Simulation summary

BiCoPa$_{2}$O$_{8}$ (I$\bar{4}$) by HSE06 hybrid DFT → theoretical band-gap energy 2.10 eV
RuIn3 (P42/mnm) by r2SCAN meta-GGA → energy above hull (E$_{hull}$) 0.0 meV atom⁻¹, cohesion energy 3.62 eV atom⁻¹, ρ 8.22 g cm⁻³
La5AlS4 (I4/m) by r2SCAN+rVV10 → average QTAIM charge of La 1.51 e, average QTAIM charge of Al -1.47 e, average QTAIM charge of S -1.51 e
Ca$_{3}$YTi$_{4}$O$_{12}$ (Pm) by r2SCAN+U → average QTAIM charge of Ca 1.60 e, average QTAIM charge of Y 2.24 e, average QTAIM charge of Ti 2.30 e, average QTAIM charge of O -1.35 e